First-principles data

Calculations on triclinic Na2Mo2O7 (P-1, No. 2) with r2SCAN yield an electron effective mass at 14° from [111] of 6.0 m_e, an electron effective mass at 14° from [11−1] of 6.5 m_e and an electron effective mass at 23° from [1−11] of 12 m_e.
With r²SCAN+rVV10, we obtain for monoclinic MgGa2Cl8 (C2/c, No. 15) an effective electron mass at 13° to the c direction of 0.43 m_e, an electron effective mass along b of 0.55 m_e and an electron eff. mass (13° off the (100) normal) of 0.90 m_e.
Calculations on C7H10Cl3NO4 (P31) with r²SCAN+rVV10 yield an effective mass of electrons in the (001) plane of 15 m_e and an effective electron mass in the c direction of 11 m_e.
Calculations on Sb(SH)S (Pnma) with r²SCAN+rVV10 yield an electron effective mass along b of 0.20 m_e, an effective electron mass in the c direction of 0.54 m_e and an electron effective mass along [100] of 1.1 m_e.
Calculations on monoclinic Rb2Li2HfO4 (C2/m, No. 12) with r2SCAN yield an electron effective mass along b of 0.44 m_e, an effective electron mass in the c direction of 0.82 m_e and a m_e* (⊥ bc) of 7.0 m_e.
With r²SCAN+U+rVV10, we obtain for triclinic VO(HPO4)·4H2O (P-1, No. 2) an electron mass 5° off the a-axis of 37 m_e.
With r2SCAN, we obtain for Rb4BeH6 (Cm) an electron effective mass along b of 1.0 m_e, an electron effective mass at 8° from the normal to the ab plane of 1.5 m_e and an electron mass 8° off the a-axis of 2.4 m_e.
Calculations on monoclinic Ca2YTcO6 (P21/c, No. 14) with r2SCAN yield an electron effective mass at 22° from [101] of 2.7 m_e, an electron effective mass along b of 6.3 m_e and an electron effective mass at 14° from [10−1] of 12 m_e.
Calculations on monoclinic K2Cr2TiS6 (C2/m, No. 12) with r2SCAN yield an electron effective mass along [100] of 2.1 m_e, an electron effective mass along b of 3.3 m_e and a conduction-band effective mass normal to the (001) plane of 21 m_e.
With r²SCAN+U+rVV10, we obtain for hexagonal Cs2CrCl6 (P63mc, No. 186) an effective mass of electrons in the (001) plane of 9.7 m_e and an effective electron mass in the c direction of 11 m_e.
Calculations on CsICl3 (I4/mmm) with r²SCAN+rVV10 yield an effective mass of electrons in the (001) plane of 0.35 m_e and an effective electron mass in the c direction of 50 m_e.
With r²SCAN+U, we obtain for rhombohedral Mn2GaCr3O8 (R-3m, No. 166) an effective mass of electrons in the (001) plane of 0.98 m_e and an effective electron mass in the c direction of 1.1 m_e.
With r²SCAN+rVV10, we obtain for monoclinic Na4PbSi2Se6 (C2, No. 5) an electron effective mass along [100] of 0.42 m_e, an electron effective mass along b of 0.47 m_e and a conduction-band effective mass normal to the (001) plane of 1.8 m_e.
Calculations on Y4Zr3O12 (P1) with r2SCAN yield an electron mass 21° off the a-axis of 1.7 m_e, an effective mass of electrons at an angle of 42° to the crystallographic b axis of 2.6 m_e and an effective electron mass at 35° to the b* axis of 5.3 m_e.
Calculations on LaMn2CmO6 (Pmc21) with r²SCAN+U yield an electron effective mass along [100] of 0.46 m_e, an electron effective mass along b of 2.6 m_e and an effective electron mass in the c direction of 3.2 m_e.
Calculations on tetragonal Ba2IBrF2 (P4mm, No. 99) with r²SCAN+rVV10 yield an effective mass of electrons in the (001) plane of 0.39 m_e and an effective electron mass in the c direction of 0.99 m_e.
With r²SCAN+rVV10, we obtain for monoclinic K3AgPu2S6 (C2/m, No. 12) an electron mass 3° off the a-axis of 9.1 m_e and an electron effective mass along b of 10 m_e.
Calculations on monoclinic C16H12O3 (P21, No. 4) with r²SCAN+rVV10 yield an electron effective mass along b of 0.94 m_e and an electron mass 10° off the a-axis of 46 m_e.
Calculations on orthorhombic MgNiMoO(PO4)2 (Pnma, No. 62) with r²SCAN+U yield an electron effective mass along b of 5.8 m_e and an electron effective mass along [100] of 35 m_e.
Calculations on monoclinic CrTa2O5N (Cm, No. 8) with r²SCAN+U yield an electron effective mass along b of 0.75 m_e, an effective electron mass at 3° to the c direction of 1.0 m_e and an electron eff. mass (3° off the (100) normal) of 5.1 m_e.
With r2SCAN, we obtain for tetragonal MgCdZn2O4 (I-42m, No. 121) an effective mass of electrons in the (001) plane of 0.24 m_e and an effective electron mass in the c direction of 0.23 m_e.
With r²SCAN+rVV10, we obtain for orthorhombic RuC4O4 (Ibam, No. 72) an electron effective mass along [100] of 1.6 m_e, an effective electron mass in the c direction of 1.8 m_e and an electron effective mass along b of 9.6 m_e.
Calculations on trigonal Ba4SrMn2O9 (P321, No. 150) with r²SCAN+U yield an effective mass of electrons in the (001) plane of 24 m_e and an effective electron mass in the c direction of 18 m_e.
Calculations on SmOBr (P4/nmm) with r²SCAN+rVV10 yield an effective mass of electrons in the (001) plane of 0.66 m_e and an effective electron mass in the c direction of 0.98 m_e.